Calculated properties

PbSnO2 (Cmc21), at 4.5 GPa / HSE / theoretical smallest direct gap 2.123 eV
CuInO$_2$ (R3m), -1.5% [11-20] uniaxial strain / GGA-PBE / theoretical band gap 0.00 eV
FeNiSi$_2$O$_6$ (R-3), (0001)-plane biaxial strain: +2%, cell clamped out of plane / GGA-PBE / density of states within about 0.2 eV of the Fermi level 0.496 states/eV per atom / spin polarisation near the Fermi level -100 % / largest spin moment on one atom 3.730 μB / mean in-plane stress, positive in tension 6.057 GPa
ordered Hf$_{0.5}$Ti$_{0.5}$O$_2$ (I-4m2), biaxial ε$_∥$ = -2%, (100) plane / GGA-PBE / volume 12.7 Å³ per atom
ZnSiN$_2$ (R3m), biaxial ε$_∥$ = -0.8%, (0001) plane / PET-MAD-S 1.6+D3(BJ) (machine-learned potential) / energy relative to the unstrained cell 1.766 meV/atom / mean in-plane stress, positive in tension -3.457 GPa
YSc$_2$InN$_4$ (I-4m2), biaxial ε$_∥$ = +0.75%, (001) plane / GGA-PBEsol / energy relative to the unstrained cell 1.553 meV/atom / mean in-plane stress, positive in tension 2.656 GPa
VSiC2 (P63mc) / PET-OMat-S (machine-learned potential) / elastic constant C44 50.60 GPa
LiTiAg$_2$ (Fm-3m) / SCAN / density of states within about 0.2 eV of the Fermi level 0.893 states/eV per atom / mean Fermi velocity 3.421 10⁵ m/s